Computed values

Calculations on the (001) facet of orthorhombic Cu2MnSn (space group No. 63) (8.6 Å thin film) with DFT-PBEsol yield an average nearest-neighbour interatomic distance of 2.611 angstrom, an extent of the slab's atomic coordinates along the surface normal of 6.779 angstrom and a shortest interatomic distance of 2.564 angstrom.

Calculations on the (001) facet of monoclinic ordered CoGe0.5Si0.5 (space group No. 4) (9.1 Å thin film) with DFT-PBE yield an average nearest-neighbour interatomic distance of 2.295 angstrom, an extent of the slab's atomic coordinates along the surface normal of 8.399 angstrom and a shortest interatomic distance of 2.219 angstrom.

Calculations on the (010) facet of orthorhombic SiV (space group No. 38) (7.5 Å thin film) with DFT-PBE yield an average nearest-neighbour interatomic distance of 2.471 angstrom, an extent of the slab's atomic coordinates along the surface normal of 5.912 angstrom and a shortest interatomic distance of 2.438 angstrom.

Calculations on the (11-20) surface of LiDyS2 (space group R-3m) (3.9 Å film) with DFT-PBE yield an average nearest-neighbour interatomic distance of 2.421 angstrom, an extent of the slab's atomic coordinates along the surface normal of 2.059 angstrom and a shortest interatomic distance of 2.372 angstrom.